First-principles data

At the DFT (r2SCAN) level, monoclinic K₂V₂Br₅F in P2₁ shows a density of 3.50 g/cm³, an energy above competing phases of 32 meV/atom and a cohesive energy of 3.67 eV/atom.

According to DFT (r2SCAN), Ac2CuTcO6 in P21/c has a density of 9.05 g/cm³, an energy above competing phases of -16 meV/atom and a cohesive energy of 6.00 eV/atom.

At the r2SCAN+rVV10 level, Pd3Ag2HgTe2 in Pmma shows a density of 10.68 g/cm³, an energy above competing phases of 34 meV/atom, a cohesive energy of 3.40 eV/atom and a states at Fermi level of 0.43 per eV per atom.

At the DFT (r2SCAN) level, fcc Co (NM calculation) shows a density of 9.85 g/cm³, a cohesive energy of 4.23 eV/atom and a states at Fermi level of 1.856 per eV per atom. When Co (fcc, Fm-3m) is measured, the density is 8.8 g/cm³ (298 K) and the cohesive energy is 440 kJ/mol, or 4.56 eV per atom (heat of atomization at 298 K).

According to DFT (r2SCAN), rhombohedral potassium indium molybdenum oxide KInMo₂O₈ in R3̄ has a density of 4.13 g/cm³, an energy above competing phases of 28 meV/atom and a cohesive energy of 5.21 eV/atom.

At the r2SCAN+U level, triclinic silver chromium fluoride Ag₂CrF₆ in P1 shows a density of 4.94 g/cm³ and an energy above competing phases of 37 meV/atom.

At the r2SCAN+D4 level, S2O2Cl5 in P1 shows a density of 1.99 g/cm³ and an energy above competing phases of 129 meV/atom.

According to DFT (r2SCAN), tetragonal cobalt iron rhenium nitride CoFe₂ReN₄ in I4̄2m has a density of 7.41 g/cm³, an energy above competing phases of 74 meV/atom, a cohesive energy of 5.13 eV/atom and a states at Fermi level of 0.25 per eV per atom.

At the DFT (PBE) level, hexagonal Cs-Au-Hg compound CsAuHg in P6₃/mmc shows a density of 7.74 g/cm³, a cohesive energy of 1.61 eV/atom and a states at Fermi level of 0.29 per eV per atom.

According to hybrid DFT (HSE06), monoclinic copper manganese oxide Cu₄Mn₇O₁₆ in C2/m has a density of 5.27 g/cm³.

At the DFT (r2SCAN) level, trigonal barium strontium antimonide BaSr₂Sb₂ in P3̄m1 shows a density of 4.30 g/cm³, an energy above competing phases of -3 meV/atom and a cohesive energy of 3.42 eV/atom.

At the DFT (PBE) level, cubic tantalum nitride Ta₃N₄ in I4̄3d shows a density of 14.25 g/cm³, an energy above competing phases of 448 meV/atom, a cohesive energy of 7.16 eV/atom and a states at Fermi level of 0.81 per eV per atom.

At the DFT (r2SCAN) level, Cu3CoCrSe4 in P-42m shows a density of 5.80 g/cm³, an energy above competing phases of 167 meV/atom, a cohesive energy of 3.58 eV/atom and a states at Fermi level of 0.44 per eV per atom.

At the DFT (PBE) level, rhombohedral La₂OS in R3̄m shows a density of 6.41 g/cm³, an energy above competing phases of 79 meV/atom, a cohesive energy of 6.10 eV/atom and a states at Fermi level of 0.34 per eV per atom.

At the DFT (PBE) level, C14 FeBe₂ shows a density of 4.79 g/cm³, an energy above competing phases of -89 meV/atom, a cohesive energy of 4.40 eV/atom and a states at Fermi level of 0.32 per eV per atom. Measurements on FeBe2 (P63/mmc) find a density of 4.632 g/cm³ (X-ray density).

At the DFT (r2SCAN) level, HfZr2 in P-62m shows a density of 8.64 g/cm³, a cohesive energy of 5.90 eV/atom and a states at Fermi level of 0.73 per eV per atom.